DFT results

Task: estimate the AK13 result for InAl2GaP3Sb [No. 44].
Answer: hole effective mass (harmonic mean over directions) 0.309 m_0

Q: What does r²SCAN give for K2TaNbO6 [Imm2] (remark: doubtful)?
A: The hole effective mass (harmonic mean over directions) is 1.488 m_0.

Q: What does GGA-PBEsol give for In4GaAlP6 [No. 8] (on the lattice of In4GaAlAs6)?
A: The hole effective mass (harmonic mean over directions) is 0.084 m_0.

Q: What does GGA-PBEsol give for K2NiF4-type Sr2TiO4 (+1.5% biaxial strain in the (001) plane, other dimensions held)?
A: The hole effective mass (harmonic mean over directions) is 1.480 m_0, the strain-induced change in total energy is 5.488 meV/atom and the avg. in-plane stress (+ = tension) is 4.503 GPa.

Task: estimate the r²SCAN result for KBaBi [F-43m] (remark: doubtful).
Answer: hole effective mass (harmonic mean over directions) 1.118 m_0

Q: What does r2SCAN+rVV10 give for Hf4Pt4TlInSb2 [No. 82]?
A: The hole effective mass (harmonic mean over directions) is 0.389 m_0.

Q: What does WC+SOC give for CaAg2S2 [No. 164]?
A: The hole effective mass (harmonic mean over directions) is 0.343 m_0.

As measured, SiC (6H, P63mc) has a hole mass of 1 m_e (p-type, Hall measurements).
Q: What does TM give for 6H-SiC [P63mc] (+5.4% shear strain between [11-20] and [1-100])?
A: The hole effective mass (harmonic mean over directions) is 0.646 m_0, the strain-induced change in total energy is 17.80 meV/atom and the shear stress is 10.30 GPa.

Task: estimate the GGA-PBEsol result for Ba2TiO4 [No. 139].
Answer: hole effective mass (harmonic mean over directions) 1.252 m_0

Q: What does r2SCAN+D3(BJ) give for In2GaSe2S [No. 156] (at 1 GPa)?
A: The hole effective mass (harmonic mean over directions) is 0.264 m_0.

Task: estimate the optB88-vdW result for CdP2 [No. 33] (-1% biaxial strain in the (100) plane).
Answer: hole effective mass (harmonic mean over directions) 0.520 m_0

Q: What does GGA-PBEsol give for M-type LuTaO4 [C2/c] (-1% biaxial strain in the (100) plane)?
A: The hole effective mass (harmonic mean over directions) is 1.869 m_0, the strain-induced change in total energy is 2.912 meV/atom and the avg. in-plane stress (+ = tension) is -3.646 GPa.

Q: What does r2SCAN-L give for thortveitite-type In2Ge2O7 [C2/m]?
A: The hole effective mass (harmonic mean over directions) is 1.317 m_0.

Task: estimate the SCAN+rVV10 result for MgHg2S3 [No. 8] (Cm order).
Answer: hole effective mass (harmonic mean over directions) 0.260 m_0 and total energy with respect to the Cc-ordered phase 1.943 meV/atom

Task: estimate the r²SCAN result for Mg2PbZnS4 [No. 6].
Answer: hole effective mass (harmonic mean over directions) 0.571 m_0 and median energy of optical excitations 5.839 eV

Task: estimate the r2SCAN+D3(BJ) result for Cs2O [No. 166].
Answer: hole effective mass (harmonic mean over directions) 2.816 m_0